DFT results

Within PET-OMAD-S (machine-learned potential), Li₄Ag₂PbBi(112̄0) (R3m) (9.4 Å film) is found to have a surface energy per unit area of 0.49 J m-2.